Compound, Symmetry, System, Theory, Remark, Result
AlLaNi, C2/m, -, r²SCAN, -, a 11.40 Å; b-axis length 4.350 Å; cell parameter along the c axis 5.152 Å; crystal density 5.955 g cm⁻³; average nearest-neighbour interatomic distance 2.530 Å; cell angle beta (conventional cell) 101.3 deg
GaO4Ta, Cmmm, -, optB88-vdW, -, V/N 11 Å^3/atom
InAl3P2As2, R3m, -1% biaxial strain in the (0001) plane, r²SCAN0, -, calculated minimum direct band gap 3.601 eV; strain-induced change in total energy 2.605 meV per atom; mean in-plane stress (negative in compression) -1.866 GPa
Rb2Na2ZrS3Se, P1, -, r²SCAN, without LO-TO splitting, maximum zone-center phonon frequency (no LO-TO splitting) 386 cm^-1
Ba5SrS2Se4, C2/m, -, r²SCAN, without LO-TO splitting, maximum zone-center phonon frequency (no LO-TO splitting) 213 cm^-1
CaCu2Sn, R-3m, on the lattice of CaPd2Sn, PET-MAD-S 1.6 (machine-learned potential), without LO-TO splitting, maximum zone-center phonon frequency (no LO-TO splitting) 213 cm^-1
Cd3Pt4Al, I4/mmm, -, PET-OMAD-S (machine-learned potential), without LO-TO splitting, maximum zone-center phonon frequency (no LO-TO splitting) 255 cm^-1
Ba6S2Se3Te, C2/m, biaxially strained by -3% in the (001) plane, r²SCAN+D4, -, calculated band gap 2.0 eV
InNi2PdSb, P3m1, pressurized to 7.5 GPa, r²SCAN, -, change in cell volume -4.818 %
Sc2InAl3N6, P-3m1, -, r²SCAN, -, a 3.051 Å; cell parameter along the c axis 14.95 Å; crystal density 5.093 g cm⁻³; average nearest-neighbour interatomic distance 2.123 Å
C15 TaV2, -, biaxially strained by +0.8% in the (111) plane, GGA-PBEsol, -, electronic DOS in a window of about ±0.2 eV centered on the Fermi energy 1.482 states/eV per atom; strain-induced change in total energy 0.818 meV per atom; mean in-plane stress (negative in compression) 1.363 GPa
dhcp Pd, P6_3/mmc, "+1.6% [11-20] uniaxial strain, lateral dimensions fixed", MACE-MPA-0 (machine-learned potential), -, lowest ω_opt(Γ) (< 0 if imaginary) 53.69 cm^-1